1. CO on the 2×1 reconstructed Ge(100) surface terminated by one H per dimer atom, adsorbed as the whole molecule, 0.78 per square nanometre: r2SCAN+rVV10 net Bader charge on the adsorbate -0.03 e, vacuum level shift on adsorption 0.02 eV
2. bare (110) face of tungsten, reaction [S]* + Ru(tmm)(CO)3 → [S]Ru(tmm)(CO)2* + CO (Ru(tmm)(CO)3 = tricarbonyl(trimethylenemethane)ruthenium) at a full inhibitor layer of butanethiol (bound by BuSH → C4H9* + S* + ½ H2; 2.7 per nm²), less one molecule per cell,, cell footprint 1.48 nm²: optB88-vdW//r2SCAN+rVV10 (remark: not checked against measurements; a lower path may exist; the top may be a constrained point on the way into the layer) transition-state energy (relative to the separated reactants) -0.59 eV
3. amorphous In-Ga-Zn oxide (In:Ga:Zn = 1:1:2), O atom (bonded to 2 In and 2 Zn; 3.80 Å from the defect) at interstitial H (charge -1; as H on metal; nearest metals In at 1.8 Å, In at 1.9 Å, Zn at 2.2 Å, Zn at 2.9 Å and Zn at 3.2 Å): HSE06 on r2SCAN geometries (remark: such values missed their lab check; a learned potential made the glass; usually not the lowest form at this charge; includes a lasting rearrangement of the glass) quadrupole coupling C_Q of ¹⁷O 2.77 MHz
4. amorphous 2:3:1 indium-gallium-zinc oxide, In atom (neighbours O at 2.11, 2.12, 2.14, 2.21, 2.31 and 2.40 Å; nearest metal Ga at 2.94 Å; 2.97 Å from the defect) at interstitial H (charge 0; as H on metal; nearest metals Zn at 1.9 Å, Zn at 1.9 Å, In at 2.8 Å, In at 3.0 Å and Ga at 3.2 Å): DFT-r2SCAN (remark: a learned potential made the glass; this method's Ga and In couplings were 30 to 70% too small in two measured radicals; the isotropic part lacks core polarization; this form is never the stable one in HSE06) isotropic ¹¹⁵In hyperfine coupling -33.7 MHz, principal ¹¹⁵In hyperfine value (smallest in size) -32.9 MHz, principal ¹¹⁵In hyperfine value (middle in size) -34.0 MHz, principal ¹¹⁵In hyperfine value (largest in size) -34.3 MHz
5. gaseous Ti(C5H10NO2)4 (C5H10NO2 has SMILES CCN(CC)C(=O)[O-]), from the crystal with space group P21/c, 4 formula units per primitive cell, an ordered model of a disordered crystal: rev-vdW-DF2 (remark: a free molecule wasn't fully relaxed) dipole moment 0.46 D, mean Ti-O bond length 2.101 Å
6. the aqueous cleavage of the Si-Si bond of Si(SiH3)(OH)2-SiH3 (a cluster model of silicon) by water (helped by HF), 3 further explicit waters, etchant at 1 mol/L, direct path with no adduct: LC-ωPBE-D3(BJ)/SMD//B3LYP-D4 (remark: this method missed its lab check; the change with temperature is unreliable) log10 of the Eyring rate per bond in s⁻¹ (80 °C, 1 mol/L of etchant) -5.6
7. fcc Ir(111)/H (12.1 atoms/nm²)/fcc Ir(111) interface, stack given from the bottom upwards, close-packed rows parallel, two leads in alignment: DFT-PBEsol (remark: the same calculation in r2SCAN missed its lab check; an idealized interface) work of separation (at the weakest cut) 3.92 J/m²
8. an isolated pair of neutral Na and Al atoms, lowest electronic state found, spin-unrestricted: scalar-relativistic LDA (remark: unlike r2SCAN's) net number of unpaired spins (2.6 Å apart) 0.00
9. the gas-phase dissociation SnMe2(CF3)⁺ → SnMe(CF3) + CH3⁺: ωB97M-V//ωB97X-D3(BJ) (remark: not checked against measurements) dissociation energy at 0 K 4.20 eV
10. the aqueous cleavage of the Si-O bond of Si(C3H7)(OH)2-OSiH3 (a cluster model of a low-k film or a silane's monolayer) by water (helped by H3PO4), 3 further explicit waters, etchant at 1 mol/L, associative path: ωB97M-V/C-PCM//B3LYP-D4 (remark: this method missed its lab check; the change with temperature is unreliable) log10 of the Eyring rate per bond in s⁻¹ (80 °C, 1 mol/L of etchant) -2.7, log10 of the Eyring rate per bond in s⁻¹ (160 °C, 1 mol/L of etchant) -1.8
11. amorphous In-Ga-Zn oxide (In:Ga:Zn = 1:3:2), Zn atom (bonded to 4 O; 3.85 Å from the defect) at an O vacancy (charge +2; the missing O was bonded to 1 In, 1 Ga and 1 Zn; nearest metals Zn at 2.4 Å, In at 2.5 Å, Ga at 2.8 Å, Zn at 3.1 Å and Zn at 3.3 Å): DFT-r2SCAN (remark: such values missed their lab check; a learned potential made the glass; the sign means little, as η is near 1) quadrupole coupling C_Q of ⁶⁷Zn -23.3 MHz, field-gradient asymmetry η 0.90
12. As + Tc system (two neutral atoms in free space), lowest state found, a positive value means Tc is the positive end of the dipole: scalar-relativistic r2SCAN dipole moment (1.3 Å apart) -1.29 D, dipole moment (1.4 Å apart) -0.43 D, dipole moment (1.5 Å apart) 0.25 D, dipole moment (1.6 Å apart) 0.79 D, dipole moment (1.8 Å apart) 1.38 D, dipole moment (2 Å apart) 2.42 D